Calculated properties

formula  system  functional  remark  result
PCl3 adsorbed on hydroxylated α-Al2O3(0001), with 15.3 bridging OH per nm²  coverage 0.73 per nm², intact  r2SCAN+rVV10  at best metastable, as a reacted form is lower in r2SCAN+rVV10  deformation energy of the surface 0.04 eV; deformation energy of the adsorbate 0.03 eV; interaction energy of the deformed adsorbate and surface -0.64 eV; nonlocal dispersion term of the adsorption energy -0.30 eV; zero-point energy change on adsorption 0.01 eV; highest harmonic wavenumber of the adsorbate 488 cm-1
NbF5 adsorbed on α-cristobalite SiO2(101) with 4.9 single silanols per nm²  coverage 0.61 per nm², intact  r2SCAN+rVV10  -  deformation energy of the surface 0.22 eV; deformation energy of the adsorbate 0.40 eV; interaction energy of the deformed adsorbate and surface -1.85 eV; nonlocal dispersion term of the adsorption energy -0.21 eV; zero-point energy change on adsorption 0.02 eV; highest harmonic wavenumber of the adsorbate 736 cm-1
1,5-cyclooctadiene adsorbed on bare Cu(111)  coverage 1.14 × 10¹⁴ cm⁻², molecular state  r2SCAN+rVV10  -  deformation energy of the surface 0.03 eV; deformation energy of the adsorbate 0.05 eV; interaction energy of the deformed adsorbate and surface -1.00 eV; nonlocal dispersion term of the adsorption energy -0.60 eV
HCOOH adsorbed on bare bixbyite Y2O3(111)  coverage 0.52 per nm², intact  r2SCAN+rVV10  at best metastable, as a reacted form is lower in r2SCAN+rVV10  deformation energy of the surface 0.71 eV; deformation energy of the adsorbate 2.44 eV; interaction energy of the deformed adsorbate and surface -4.79 eV; nonlocal dispersion term of the adsorption energy -0.21 eV; zero-point energy change on adsorption 0.05 eV; highest harmonic wavenumber of the adsorbate 3815 cm-1